Computed values

CuMg4Sr (space group Pmma) | r2SCAN | mean Bader basin volume (Sr): 23.3 Å³ | mean Bader basin volume (Mg): 18.2 Å³ | mean Bader basin volume (Cu): 51.9 Å³
SnAl4Ag3Sr2 (space group P-4m2) | r2SCAN | unscreened plasma energy of free electrons: 4.88 eV | least unscreened plasma energy over polarisations: 3.82 eV | lowest plasmon: 12.03 eV | plasmonic quality −ε1/ε2 at 633 nm: 0.12 | sunlight absorbed by an opaque piece: 37 % | daylight through a 10 nm film: 25 %
AuGeTeO6 (space group C2/c) | r2SCAN | computed least direct gap: 0.83 eV | computed band gap with spin-orbit coupling: 0.78 eV
Re2Tl3OCl10 (space group I4/mmm) | r2SCAN+rVV10 | distance to the next valence band of its spin: 0.15 eV
InCuIrZr (space group F-43m) | r2SCAN | bulk modulus: 167 GPa
TlCl (space group Cmcm) | r2SCAN+rVV10 | hole mass (along c): 0.37 m_e | hole mass (along a): 0.69 m_e | hole mass (along b): 0.81 m_e [observed: TlCl (Pm-3m): hole mass 0.58 m_e (along [100], polaron mass, X point, parallel to 100, cyclotron resonance), hole mass 0.98 m_e (along perpendicular to [100], polaron mass, X point, perpendicular to 100, cyclotron resonance)]
Ga4Pd2MgSr (space group R-3m) | r2SCAN | absorption of a small sphere in water (400 to 700 nm): 20 μm²/μm³ | absorption of a small sphere in water (700 to 1350 nm): 6.4 μm²/μm³
AlInRh2Fe2Ti2 (space group P-4m2) | r2SCAN | formation energy: -0.53 eV per atom